Within rev-vdW-DF2, the reaction Zr(MeCp)2(CH3)* → Zr(MeCp)(CH3)* + (MeCp)* on Si-terminated ZrSi2(021) (axes c < a < b) (remark: this method puts whole depositions too far uphill) is found to have a reaction energy at infinite separation of the adsorbed species of -0.37 eV.
Within HSE06, an O vacancy in a stack of monoclinic HfO2(001) between Ti3AlC(001) electrodes (9.3 Å from the electrode's outer plane at interface 2, in the monoclinic HfO2, at a site bonded to 4 Hf, 7.5×10¹³ per cm²) (remark: one site in one model; includes a false magnetism of the electrode) is found to have a formal charge state of the defect at the electrode's E_F of 0.00 e, a number of electrons transferred from the defect to the electrode (Bader) of 0.00 and a closest Hf-Hf approach across the vacancy of 3.41 angstrom.
Os migration by the vacancy mechanism in Ti2AlN [P63/mmc] (on Al's site, paired with a vacancy of Al) was studied in RPBE on r²SCAN geometries (remark: not checked against measurements; activation energies built on it missed their lab check), where its in-plane migration barrier, (001) plane equals 0.96 eV and its peak energy of the highest impurity–vacancy exchange step, measured from the most strongly bound impurity–vacancy pair equals 0.96 eV.
the dissociation of adsorbed AlCl into adsorbed Al and Cl on Rh(100) was studied in harmonic transition-state theory on rev-vdW-DF2 (remark: this method missed its lab check on barriers), where its log10 k_fwd (s⁻¹) at 200 °C equals 4.7, its log10 k_fwd (s⁻¹) at 300 °C equals 6.0, its log10 k_fwd (s⁻¹) at 400 °C equals 6.9, its lg(k_rev/s⁻¹) at 300 °C, site-normalised, unit coverages equals 7.3 and its base-10 logarithm of the reactive sticking coefficient at 300 °C equals 0.0.
the dissociation of adsorbed HCOOH into adsorbed HCOO and H on PF3-precovered Ru(0001) (2.9 PF3 per nm²) (1.02 nm² cell) was studied in harmonic transition-state theory on optB88-vdW//rev-vdW-DF2 (remark: the same calculation in rev-vdW-DF2 missed its lab check on clean surfaces' barriers; any barrier to entering the layer is left out), where its log₁₀ of the reaction probability per gas-surface collision at 300 °C, without blocking by the layer equals 0.0.
The band of the Hf-F stretch of F bonded to Hf and Mo (mixed with the symmetric Mo-F stretch of F bonded to Hf and Mo; the highest in wavenumber of 3 such; one mode per cell) at the reacting site after the step MoF6 → MoF5* + F* on clean monoclinic HfO2(-111) surface (1.3 nm² cell) was studied in r²SCAN+rVV10 (remark: other bonds also changed, which the equation doesn't show; the product may have lower forms), where its ⟨d⟩ of the stretching bonds equals 2.107 angstrom, its longitudinal Cartesian force constant between the bonded atoms equals 6.0 eV/Å² and its contribution of the assigned motion to the band equals 30 %.
Within PBEsol on r²SCAN geometries, an added K atom in a-Ni55W45 (relaxed from the largest voids, mean over sites) (remark: not checked against measurements; a learned potential made the glass; other atoms move most in some hops) is found to have an E_sol at the TS of the minimum-barrier hop (vs. bulk K) of 7.48 eV.
Within DD-r²SCAN, a nickel-for-aluminum substitution (Ni_Al) in rhombohedral lanthanum aluminum oxide [No. 167] (net spin 0 μB at charge +1 and 1 μB at charge 0) (remark: such values missed their lab check) is found to have a Franck–Condon shift d_FC in charge state +1, from the geometry of charge state 0 of 1.17 eV, a Huang–Rhys factor in charge state +1, starting from the geometry of charge state 0 of 23, a 1D effective phonon energy ħΩ, charge +1, +1/0 CCD of 44 meV, a Franck–Condon shift d_FC in charge state 0, from the geometry of charge state +1 of 1.26 eV, a Huang–Rhys factor in charge state 0, starting from the geometry of charge state +1 of 25 and a 1D effective phonon energy ħΩ, charge 0, +1/0 CCD of 45 meV.
Within rev-vdW-DF2, the reaction Al(CH3CH(CH2)CH3)3* + ZrCp2Cl2* → Al(CH3CH(CH2)CH3)3Cl* + ZrCp2Cl* on Al-terminated D023-ZrAl3(110) (remark: a reactant or product has no intact minimum) is found to have a length of the breaking Zr-Cl bond in the transition state of 3.61 angstrom, a transition-state Al–Cl distance for the bond being formed of 2.28 angstrom, a ν_imag of the transition state (magnitude, slab frozen) of 77 cm-1 and a q_Bader(ads) at the TS of -0.80 e.
Within LAK ΔSCF on r²SCAN geometries, an O atom (neighbours Ga at 1.89 Å (which has 4 O), Ga at 1.97 Å (4 O), In at 2.20 Å (5 O); 1.97 Å from the defect) at an O vacancy (charge +2; the missing O was bonded to 1 In and 2 Ga; nearest metals Ga at 2.0 Å, In at 2.0 Å, Ga at 3.0 Å, Ga at 3.1 Å and Ga at 3.5 Å) in amorphous In-Ga-Zn oxide (In:Ga:Zn = 2:3:1) (remark: not checked against measurements; a learned potential made the glass; without the cell's charged background, about 0.2 eV higher per unit of positive charge) is found to have a ΔBE(O 1s) relative to the O mean in the defect-free film of 0.69 eV.
In-As cleavage by aqueous acetic acid in an In(OH)2(H2O)-AsH2 cluster representing InAs (3 further explicit waters, etchant at 1 mol/L, a path on which the metal first binds the new group) was studied in ωB97M-V/SMD//B3LYP-D4 (remark: this method missed its lab check; the metal has fewer neighbors than in many solids, so may react far more easily than its film; the metal may hold too few waters; ωB97M-V's barriers on metals are below measured ones), where its contribution of the gas-phase electronic energy to Δ‡G at T = 25 °C equals 152.8 kJ/mol, its solvation part of ΔG_act (continuum model, T = 25 °C) equals -33.1 kJ/mol, its zero-point correction to the Gibbs free energy barrier at 25 °C equals -16.2 kJ/mol, its thermal correction to ΔH‡ at 25 °C (ZPE not included) equals -1.0 kJ/mol and its entropic component of the activation free energy (−TΔS, 25 °C) equals 1.7 kJ/mol.
Within PBEsol (partly with r²SCAN force constants) + T-matrix and Boltzmann transport, interstitial Co in wurtzite AlN [P63mc] (charge +1, 2 unpaired electrons, no free-carrier scattering, 1e20 defects/cm³) (remark: the same calculation in r2SCAN missed its lab check on dopants that give free carriers; the defect's scattering is probably a little low; leaves out scattering by the defect's spin or reorientation) is found to have a mean phonon-defect scattering rate τ⁻¹ at a frequency of 2 THz of 0.98 ns⁻¹, a mean phonon-defect scattering rate τ⁻¹ at a frequency of 3 THz of 9.1 ns⁻¹, a mean phonon-defect scattering rate τ⁻¹ at a frequency of 4 THz of 140 ns⁻¹, a mean phonon-defect scattering rate τ⁻¹ at a frequency of 6 THz of 140 ns⁻¹, a mean phonon-defect scattering rate τ⁻¹ at a frequency of 8 THz of 110 ns⁻¹ and a mean phonon-defect scattering rate τ⁻¹ at a frequency of 12 THz of 100 ns⁻¹.
Within r²SCAN+rVV10, the band of the symmetric Mo-N stretch of NH2 bonded to two Mo (2 modes per cell) at the reacting site after the step N2H4 → NH2* + NH2* (N2H4 dissociates at its N-N bond) on bare Mo(110) (1.1 nm² cell) (remark: the product may have lower forms) is found to have a ⟨d⟩ of the stretching bonds of 2.176 angstrom and a longitudinal Cartesian force constant between the bonded atoms of 7.1 eV/Å².
An O atom (bonded to 1 Ga and 2 Zn; 2.99 Å from the defect) at an O vacancy (charge +2; the missing O was bonded to 1 Ga and 2 Zn; nearest metals Zn at 2.4 Å, Ga at 2.4 Å, Zn at 3.0 Å, Zn at 3.2 Å and Zn at 3.5 Å) in amorphous Ga-Zn oxide (Ga:Zn = 1:2) was studied in HSE06 on r²SCAN geometries (remark: such values missed their lab check; a learned potential made the glass), where its NQCC C_Q for ¹⁷O equals 5.94 MHz.
Within r²SCAN+rVV10, a shorted capacitor of tetragonal (P4mm) KNbO3 (001) between SrO-ended SrMoO3(001) electrodes (17 cation planes thick, ending in NbO2, cubic perovskite SrMoO3 strained to fit the film, started as one domain, polarity named as it started) (remark: not checked against measurements; the film split into two opposed domains, so its polarization and field are only means; sensitive to the k-mesh; carriers spilled into the film in r2SCAN+rVV10, so barriers and fields reflect a pinned band edge, not the interface; rough, as the potential in the film isn't linear) is found to have an electric displacement D at the film center of 10.4 μC cm⁻².
a 3-atom zinc nucleus on the clean distorted cubic TaN(100) surface (lowest form found, unreacted with the surface) was studied in RPBE (remark: the same calculation in r2SCAN+rVV10 missed its lab check; a soft, vacancy-free slab, unlike the real crystal), where its E_b = [n E_adatom/slab − E_cluster/slab − (n − 1) E_slab]/n equals 0.20 eV, its binding energy of one atom to the rest of the adsorbed cluster, relative to an isolated adatom (positive if bound) equals 0.38 eV, its energy per metal atom referenced to the bulk phase of the metal equals 0.39 eV and its mean adsorption energy per atom relative to free atoms (positive = exothermic) equals 0.35 eV.
Within r²SCAN, an O atom (bonded to 4 In; 2.74 Å from the defect) at interstitial H (charge +1; as a hydroxyl; nearest metals In at 2.5 Å, In at 2.5 Å, In at 2.6 Å, In at 2.7 Å and In at 3.5 Å) in amorphous In-Zn mixed oxide with a molar In-to-Zn ratio of 1:2 (remark: not checked against measurements; a learned potential made the glass; includes a lasting rearrangement of the glass; without the cell's charged background, about 0.2 eV higher per unit of positive charge; with the core hole its sign may differ) is found to have an O 1s binding energy shift in the initial-state approximation, relative to the O mean in the pristine film of -0.21 eV and a ΔE_B(O 1s, initial state) with respect to the same site in the defect-free cell of -0.12 eV.
Vacancy-assisted antimony migration in cubic ruthenium monosilicide [No. 221] (on Si's site, paired with a vacancy of Si) was studied in RPBE on r²SCAN geometries (remark: not checked against measurements; activation energies built on it missed their lab check), where its migration energy for three-dimensional diffusion equals 2.53 eV and its peak energy of the highest impurity–vacancy exchange step, measured from the most strongly bound impurity–vacancy pair equals 2.53 eV.
Fluorine hopping between interstitial positions in hexagonal Al1 C1 Ti2 [No. 194] (in the fastest direction, within the (001) plane, under 1 bar of F2, as if the solution stayed dilute and no compound formed) was studied in r²SCAN + harmonic transition-state theory (remark: not checked against measurements; one saddle of the network is mostly a move of host atoms, with an assumed prefactor; beyond the dilute limit, so only a formal value), where its common logarithm of the permeability coefficient in atoms per metre per second at 100 °C equals 48.6, its common logarithm of the permeability coefficient in atoms per metre per second at 400 °C equals 35.1 and its common logarithm of the permeability coefficient in atoms per metre per second at 800 °C equals 28.9.
Within PBEsol on r²SCAN geometries, a lanthanum-for-aluminum substitution (La_Al) in trigonal Al3 Ni2 [No. 164] (the lowest of the inequivalent sites) (remark: not checked against measurements) is found to have a La impurity formation energy, referenced to bulk La and bulk Al of 2.45 eV.
ZnO (P63mc) with V on 1.39% of the Zn sites (5.9×10²⁰ cm⁻³) (periodic array of neutral dopants, at the undoped r2SCAN lattice, no spin-orbit coupling) was studied in TASK on r²SCAN geometries (remark: not checked against measurements), where its Fermi level position above the CBM equals 0.769 eV.
Ca on Ga's site next to interstitial H in β-Ga2O3 [C2/m] (charge +1, spin 1/2, on the Ga site with 6 O at a mean 2.00 Å, about C1 symmetry, nucleus: Ca with 6 O at 2.14 to 2.31 Å, part of the defect, 2.31 Å from the atom with the most spin) was studied in r²SCAN on HSE06 geometries, where its eQV_zz/h for ⁴³Ca equals 4.00 MHz and its Voronoi spin population of the atom equals -0.003 electrons.
A complex of a nitrogen vacancy and an arsenic-for-nitrogen substitution (V_N–As_N) in gallium mononitride (net spin 0 μB at charge +1 and 1 μB at charge 0, in a metastable form at charge +1) was studied in HSE06, where its (+1/0) level relative to the valence band maximum equals 2.63 eV and its (+1/0) level's depth below the conduction band minimum equals 0.59 eV.
an In vacancy near the Al2O3/As-terminated In0.5Ga0.5As(001) interface (2.3 Å into the In0.5Ga0.5As from interface 2, the lower As-terminated (001) face of In0.5Ga0.5As against Al2O3, at a site bonded to 4 As, Fermi level at the VBM of In0.5Ga0.5As, against tetragonal In) was studied in r²SCAN (remark: one site in one model; the defect moves or rebonds away from this site; not checked against measurements), where its formation energy (q = +1) equals 1.88 eV, its formation energy (q = 0) equals 2.48 eV and its formation energy (q = -1) equals 3.15 eV.
A manganese-for-titanium substitution (Mn_Ti) in tetragonal strontium titanium oxide (charge -2, spin 5/2, about Ci symmetry, nucleus: Mn with 6 O at 2.08 to 2.09 Å, part of the defect and with the most spin) was studied in r²SCAN on HSE06 geometries (remark: transition-metal guests' couplings missed their lab check; some of the distortion may be the host's own; the orbital term is left out, and may be large), where its ⁵⁵Mn Fermi contact parameter equals -127 MHz and its ⁵⁵Mn dipolar HFC constant (A∥ − A_iso)/2 equals 0.60 MHz.
Mg/Zn(0001) (single adatom, B step, triangular microfacet) was studied in transition-state theory on r²SCAN+rVV10 (remark: this method missed its lab check on barriers; only a scale, as the barrier is under 3 kT), where its per-path rate constant for hopping along the foot of the step at 400 °C equals 1.7e+11 s⁻¹.
Interstitial N next to a vacancy of Al in Al5Mo [R-3c] (vacancy on the 18e Al site) was studied in r²SCAN + defect scattering theory (remark: not checked against measurements; probably only metastable against splitting into two defects), where its orientationally averaged specific residual resistivity (dilute limit) equals 30.6 μΩ cm per at.%, its residual resistivity increase per at.% of defects along [100], dilute limit equals 33.0 μΩ cm per at.% and its out-of-plane (c-axis) residual resistivity per at.%, dilute limit equals 25.9 μΩ cm per at.%.
A gallium-vacancy complex (V_Ge–Ga_Ge) in germanium (at the measured lattice, charge -2, spin 1/2, about Cs symmetry, nucleus: Ge with 4 Ge at 2.45 to 2.52 Å, 2.52 Å from the atom with the most spin, mean of 2 alike) was studied in HSE06 (remark: probably depends on the cell's size; sensitive to the k-mesh), where its Voronoi spin population of the atom equals 0.064 electrons, its PAW-sphere s spin population of the atom equals 0.006 electrons, its p contribution to the site's PAW-sphere spin magnetisation equals 0.031 electrons and its integrated d spin density inside the atomic PAW sphere equals 0.002 electrons.
A complex of an aluminum vacancy and an oxygen-for-arsenic substitution (V_Al–O_As) in aluminium arsenide (charge -2, C3v symmetry) was studied in r²SCAN, where its ⟨d(O–Al)⟩ (defect O, 3 neighbors, 64-site cell, 1 k-point) equals 1.928 angstrom and its total magnetic moment (spin contribution) equals 0 Bohr magnetons.
Within optB88-vdW//rev-vdW-DF2, SiF3N(CH3)2* on Si-terminated Mo5Si3(110) (remark: the same calculation in rev-vdW-DF2 missed its lab check) is found to have an E_ads (negative if bound) of -0.59 eV and a formation energy relative to CH4(g), NH3(g), SiH4(g), HF(g) and H2(g) of -3.37 eV.
Within HSE06 ΔSCF on r²SCAN+rVV10 geometries, a C atom (bonded to 3 H and C) of intact adsorbed acetic acid on bare β-Si3N4(10-10) (coverage 0.76 per nm²) (remark: its lab check passed, but had no case like this; at best metastable, as a reacted form is lower; a bond of the surface opens) is found to have a C 1s binding energy (referenced to the vacuum level of the adsorbate-free surface, calibrated to one measured line) of 289.95 eV.
A platinum-for-boron substitution (Pt_B) in zinc blende boron nitride was studied in r²SCAN with HSE06 band edges (remark: spin-orbit coupling matters here, and is left out; less sure for a partly filled d or f shell; the host's gap may be too narrow), where its (+1/0) level relative to the valence band maximum equals 1.97 eV, its (+1/0) level's depth below the conduction band minimum equals 3.82 eV, its (0/-1) level relative to the valence band maximum equals 3.80 eV, its (0/-1) level's depth below the conduction band minimum equals 1.99 eV, its (-1/-2) level relative to the valence band maximum equals 4.92 eV and its (-1/-2) level's depth below the conduction band minimum equals 0.87 eV.